Computed values

r²SCAN molecular dynamics predicts that the recoil ejection of O from the surface of rearranged form of amorphous SiO2 with OH (kick along the outward normal to the O atom, which has 2 O-Si bonds to the surface and lies 1.59 Å below the highest atom, 1.45 nm² cell at 0 K) (remark: not checked against measurements; a learned potential made the glass) has an outward kinetic energy left to the O once it has escaped (estimated after a recoil of 12.58 eV) of 1.14 eV and an outward kinetic energy left to the O once it has escaped (estimated after a recoil of 13.34 eV) of 2.25 eV.
PBEsol predicts that the band of the bend of OH bonded to two Hf (the higher in wavenumber of 2 such; one mode per cell) at the reacting site after the step O-H* + SiMe3Cl → O-SiMe3* + HCl on hydroxylated (-111) surface of monoclinic HfO₂ with 2.3 terminal OH/nm² and 2.3 bridging OH/nm² (1.3 nm² cell) (remark: not checked against measurements; the product may have lower forms) has an infrared intensity (per cell, field normal to the surface) of 30 km/mol.
r²SCAN predicts that a Ga atom (bonded to 5 O; 2.96 Å from the defect) at an O vacancy holding one H (charge +1; as H on metal; the missing O was bonded to 3 Ga; nearest metals Ga at 1.8 Å, Ga at 1.9 Å, Ga at 2.4 Å, Ga at 3.3 Å and Ga at 3.6 Å) in amorphous Ga2O3 (remark: such values missed their lab check; a learned potential made the glass) has a quadrupole coupling C_Q of ⁷¹Ga of 13.3 MHz and a field-gradient asymmetry η of 0.19.
r²SCAN predicts that Rh-Si divacancy in RhSi (Pnma) (remark: not checked against measurements; a lower path may exist) has a migration volume (along b) of -1.8 Å³, a Vineyard attempt frequency (along b) of 220 THz and a magnitude of the saddle's imaginary frequency (along b) of 2.7 THz.
harmonic transition-state theory on RPBE//rev-vdW-DF2 predicts that the reaction Ru(CH3)Cl3* → RuCl3* + CH3* on Al-terminated RuAl(100) (remark: a bond is so stretched that an adsorbate may be little more than its pieces; further bonds break past the saddle) has a log10 of the backward rate constant in s⁻¹ (300 °C, per site at unit coverages) of 0.9.
r²SCAN + T-matrix and Boltzmann transport gives an interstitial nitrogen atom in diamond (carbon) (charge -1, no free-carrier scattering) (remark: this method missed its lab check on dopants that give free carriers) a lattice thermal conductivity at 300 K (1e17 defects/cm³) of 2330 W/(m K), a lattice thermal conductivity at 300 K (1e18 defects/cm³) of 2250 W/(m K), a lattice thermal conductivity at 300 K (1e19 defects/cm³) of 1770 W/(m K), a lattice thermal conductivity at 300 K (1e20 defects/cm³) of 884 W/(m K) and a lattice thermal conductivity at 300 K (1e21 defects/cm³) of 388 W/(m K).
HSE06 on r²SCAN geometries (VASP) predicts that Ge on B's site at the coherent twin boundary on (111) in BAs (F-43m) (a rotation twin, charge +1) (remark: not checked against measurements; uncertain by about 0.005 eV from the potential step across the fault) has a segregation energy (on the site nearest the fault plane, negative if bound, from the side of the polar fault on which the guest's energy is lower) of -0.077 eV.
LC-ωPBE-D3(BJ)/SMD//B3LYP-D4 gives the aqueous oxidation of the Ga-As bond of Ga(OH)2(H2O)-AsH2 (a cluster model of GaAs) by H2O2 (3 further explicit waters, etchant at 1 mol/L, an alternative to the lowest path found, multistep oxidation) (remark: this method missed its lab check; the metal has fewer neighbors than in many solids, so may react far more easily than its film; the metal may hold too few waters; ωB97M-V's barriers on metals are below measured ones) a Gibbs energy barrier at 25 °C (largest rise from the reactants or any minimum reached first) of 135.1 kJ/mol.